First-principles data

With rev-vdW-DF2, we obtain for an adsorbed layer of CH₃C on Si-terminated C54-TiSi₂(111) (periodic surface cell of 1.36 square nanometres) (remark: not checked against measurements; the surface itself rearranges; at best metastable in rev-vdW-DF2) an adsorbate formation energy averaged over the layer, 10.3 nm⁻², with chemical potentials set by CH₄(g) and H₂(g) of 2.34 eV.